[r2SCAN shifted to the HSE06 gap] Ga3V8Mo4S24 [P1]: index of refraction at 589 nm for light polarized 17° from the c-axis = 3.66, refractive index at 589 nm nearly normal to the bc plane = 3.91, principal refractive index at 589 nm (41° from b) = 4.07
[r2SCAN+rVV10 shifted to the HSE06 gap] sodium silver rhodium chloride NaAg2RhCl8 [#2]: principal refractive index at 589 nm (28° from a) = 1.80, principal refractive index at 589 nm (24° from b) = 1.99, index of refraction at 589 nm for light polarized 27° from the c-axis = 2.02
[r2SCAN shifted to the HSE06 gap] ScAlWO6 [P-31c]: ordinary refractive index at 589 nm = 2.24, refractive index for 589 nm light polarised parallel to the c-axis = 2.18
[r2SCAN+rVV10 shifted to the HSE06 gap] FrFe2Te3 [Cmcm]: refractive index for 589 nm light polarised parallel to the a-axis = 3.63, refractive index at 589 nm for light polarized along b = 3.42, refractive index for 589 nm light polarised parallel to the c-axis = 3.49